Calculated properties

ZrRa4Se6 [R-3c] | r2SCAN+rVV10 | calculated min. direct gap: 1.95 eV
TaDyPb2O6 [Imm2] | r2SCAN | theoretical density: 8.99 g/cm³ | ΔE vs. competing phases: 198 meV/atom
TaO2F [P4/mmm] | r2SCAN | magnetic moment: 0.00 μ_B/atom
Pb2IBr2Cl [Pmc21] | r2SCAN+rVV10 | magnetic moment: 0.00 μ_B/atom
LaPS [Pnma] | HSE06 | formation energy per atom: -1.79 eV per atom
InNiZr [P-62m] | r2SCAN+rVV10 | current spin polarization P (majority minus minority): 0.0 % | Fermi velocity (RMS average): 3.76 10⁵ m/s | lowest plasma frequency ωp along any direction: 0.70 eV | ρ0λ: 28.0 10⁻¹⁶ Ω m² | resistivity times electron mean free path along the axis where the product is smallest: 9.8 10⁻¹⁶ Ω m² | resistivity times electron mean free path along the axis where the product is largest: 365.8 10⁻¹⁶ Ω m²
Pt3Sc4 [P4/mmm] | r2SCAN | hyperbolic bandwidth: 0.00 eV | metric chroma (C*): 29 | lightness index L*: 78 | a* value: 2 | b* color value (+ yellow, − blue): 29 | minimum plasma energy over polarizations: 4.09 eV
AlHS2 [Cc] | r2SCAN | theoretical density: 1.97 g/cm³ | ΔE vs. competing phases: 22 meV/atom | atomisation energy per atom: 3.78 eV per atom